First-principles data

## KIBr6 (C2/m), Rb substituting for K, 1 in 4
r²SCAN results
remark: doubtful: it includes the strain energy of another functional's geometry
ΔE_sub: -0.13 eV

## PtNiCu2 (I4/mmm), Fe substituting for Ni, 1 in 8
PBEsol results
ΔE_sub: -0.11 eV

## Mg5Zn3O8 (P2/m), Ag substituting for Mg (site 3 of 3), 1 in 10
LDA results
remark: doubtful: it includes the strain energy of another functional's geometry
ΔE_sub: 6.77 eV

## Sr3TaGa2O9 (P-3m1, no. 164), Si_Ga, site fraction 1/4
PBEsol results
ΔE_sub: -4.42 eV

## Ir3Rh2 (I4/mmm, no. 139), Mn_Rh, site fraction 1/10
HSE06 results
remark: doubtful
ΔE_sub: -0.80 eV

## Cs2AgBiCl6 double perovskite, K_Ag, site fraction 1/4
MACE-MPA-0 (machine-learned potential) results
remark: doubtful
ΔE_sub: -2.85 eV

## SeO2 (Pmc21), Au substituting for Se (site 2 of 2), 1 in 8
r2SCAN+D3(BJ) results
ΔE_sub: 3.82 eV

## Ti5Co4Pd (P4/mmm, no. 123), Ru_Co (13-fold site), site fraction 1/16
PBEsol results
ΔE_sub: -0.63 eV

## orthorhombic Ni2Si, Cu_Ni (site 1 of 2), site fraction 1/16
PBEsol results
ΔE_sub: 0.80 eV

## Zr2NbPt9 (P4/mmm, no. 123), Cu_Pt (site 2 of 4), site fraction 1/18
MACE-MPA-0 (machine-learned potential) results
ΔE_sub: 1.09 eV

## Sr2CaPt6PdB2 (C2/m, no. 12), Ag_Pt, site fraction 1/18
PBEsol results
ΔE_sub: 1.37 eV

## MnAl3 (I4/mmm, no. 139), Zn_Al (site 1 of 2), site fraction 1/27
PET-OMat-S (machine-learned potential) results
ΔE_sub: 0.11 eV